Calculated properties

HSE06 hybrid DFT run on monoclinic HfO2 (space group P21/c), La on Hf's site next to a vacancy of O, charge +2, spin 1/2, on the O site with 3 Hf at a mean 2.08 Å, about C1 symmetry, nucleus: O with 2 Hf at 1.98 to 2.17 Å and 1 La at 2.40 Å, 2.39 Å from the atom with the most spin finished: Np↑ − Np↓ in the atom's PAW sphere = 0.206 electrons
HSE06 hybrid DFT run on monoclinic ZrO2 (space group P21/c), C on O's site, charge +3, spin 1/2, on the O site with 3 Zr at a mean 2.09 Å, about C1 symmetry, nucleus: O with 4 Zr at 2.11 to 2.32 Å, 4.22 Å from the atom with the most spin finished: Np↑ − Np↓ in the atom's PAW sphere = 0.009 electrons
HSE06 hybrid DFT run on beta-Si3N4 (space group P63/m), nitrogen–silicon divacancy (VN–VSi), charge 0, spin 1/2, on the N site with 3 Si at a mean 1.73 Å, about Cs symmetry, nucleus: N with 3 Si at 1.70 to 1.75 Å, 2.7 Å from the atom with the most spin, mean of 2 alike finished: Np↑ − Np↓ in the atom's PAW sphere = 0.032 electrons
HSE06 hybrid DFT run on α-quartz SiO2, complex formed by a N atom occupying an O lattice site and H in an interstitial position (N_O–H_i), charge +1, spin 1/2, about C1 symmetry, nucleus: O with 2 Si at 1.59 to 1.63 Å, 2.64 Å from the atom with the most spin finished: Np↑ − Np↓ in the atom's PAW sphere = 0.030 electrons
HSE06 hybrid DFT run on tetragonal SrTiO3 (space group I4/mcm), Al on Ti's site, charge +1, spin 1, about C1 symmetry, nucleus: O with 1 Al at 1.89 Å, 1 Ti at 1.95 Å and 3 Sr at 2.77 to 2.82 Å, 2.61 Å from the atom with the most spin (remark: some of the distortion may be the host's own) finished: Np↑ − Np↓ in the atom's PAW sphere = 0.119 electrons
HSE06 hybrid DFT run on sinoite (Si2N2O), oxygen divacancy (VO–VO), charge +1, spin 1/2, about Cs symmetry, nucleus: N with 3 Si at 1.70 to 1.75 Å, 1.7 Å from the atom with the most spin, mean of 2 alike (remark: this charge is never the stable one) finished: Np↑ − Np↓ in the atom's PAW sphere = 0.035 electrons
HSE06 hybrid DFT run on cubic BN, C atom occupying a B lattice site (CB), charge 0, spin 1/2, about C3v symmetry, nucleus: N with 3 B at 1.49 Å, 2.04 Å from the atom with the most spin (remark: this charge is never the stable one) finished: Np↑ − Np↓ in the atom's PAW sphere = 0.135 electrons
HSE06 hybrid DFT run on α-Al2O3 (space group R-3c), In atom occupying an Al lattice site (InAl), charge -1, spin 1/2, about C3 symmetry, nucleus: O with 4 Al at 1.86 to 1.99 Å, 3.12 Å from the atom with the most spin, mean of 3 alike (remark: this charge is never the stable one) finished: Np↑ − Np↓ in the atom's PAW sphere = 0.007 electrons
HSE06 hybrid DFT run on bixbyite In2O3 (space group Ia-3), S atom occupying an O lattice site (SO), charge +1, spin 1/2, about C1 symmetry, nucleus: O with 4 In at 2.13 to 2.26 Å, 3.12 Å from the atom with the most spin (remark: this charge is never the stable one) finished: Np↑ − Np↓ in the atom's PAW sphere = 0.039 electrons
HSE06 hybrid DFT run on ZnO, Pt atom occupying a Zn lattice site (PtZn), charge +1, spin 1/2, about Cs symmetry, nucleus: O with 4 Zn at 1.98 to 1.99 Å, 3.4 Å from the atom with the most spin finished: Np↑ − Np↓ in the atom's PAW sphere = 0.011 electrons
HSE06 hybrid DFT run on β-Ga2O3 (space group C2/m), As atom occupying an O lattice site (AsO), charge 0, spin 1/2, on the O site with 3 Ga at a mean 1.91 Å, about Cs symmetry, nucleus: O with 4 Ga at 1.84 to 2.19 Å, 2.94 Å from the atom with the most spin (remark: this charge is never the stable one) finished: Np↑ − Np↓ in the atom's PAW sphere = 0.021 electrons
HSE06 hybrid DFT run on InGaZnO4 (space group P2/m), complex formed by a Sn atom occupying a Ga lattice site and a Zn vacancy (SnGa–VZn), Ga and Zn ordered in rows, charge 0, spin 1/2, about C1 symmetry, nucleus: O with 3 In at 2.20 to 2.22 Å, with the most spin (remark: this charge is never the stable one) finished: Np↑ − Np↓ in the atom's PAW sphere = 0.679 electrons
HSE06 hybrid DFT run on zircon-type HfSiO4, O vacancy (VO), charge -1, spin 1/2, about Cs symmetry, nucleus: O with 1 Si at 1.59 Å and 2 Hf at 2.02 to 2.76 Å, 2.76 Å from the atom with the most spin (remark: this charge is never the stable one) finished: Np↑ − Np↓ in the atom's PAW sphere = 0.007 electrons
HSE06 hybrid DFT run on hexagonal La2O3 (space group P-3m1), C atom occupying a La lattice site (CLa), charge +3, spin 1, about C1 symmetry, nucleus: O with 5 La at 2.58 to 2.81 Å and 3 O at 2.73 to 2.92 Å, 4.26 Å from the atom with the most spin (remark: a lower, rearranged state exists; not fully relaxed) finished: Np↑ − Np↓ in the atom's PAW sphere = 0.702 electrons
HSE06 hybrid DFT run on HfZrO4 (space group Pc), C on O's site next to interstitial H, polar orthorhombic phase, Hf and Zr in alternate (001) planes, charge 0, spin 1/2, on the O site with 2 Hf and 1 Zr at a mean 2.11 Å, about C1 symmetry, nucleus: O with 2 Hf at 2.04 to 2.19 Å and 1 Zr at 2.14 Å, 2.63 Å from the atom with the most spin (remark: this charge is never the stable one) finished: Np↑ − Np↓ in the atom's PAW sphere = 0.043 electrons